Calculated properties

With r2SCAN on r2SCAN+rVV10 geometries, we obtain for an unsupported (011) nanosheet comprising 8 cationic layers of orthorhombic Pca21-HfO2 (bare slab, polar direction along c) (remark: not checked against measurements; includes the effect of the field from its faces' net charge; it may have no barrier to the lower form; only metastable) a slab energy in excess of the bulk crystal divided by the total area of both surfaces of 1.888 J m-2 and an energy measured from that of the bulk P21/c monoclinic structure of 608.7 meV per cation.
Calculations on a free-standing (110) film of 16 cation layers cut from rock salt (Fm-3m) GaN (bare) with LDA on r2SCAN+rVV10 geometries (remark: not checked against measurements; the film's outer layers changed phase) yield a slab energy in excess of the bulk crystal divided by the total area of both surfaces of 0.688 J m-2, an E_rel (ref. bulk WZ, P63mc) of 940.0 meV per cation and an absolute vacuum-level difference between the two surfaces of 0.00 eV.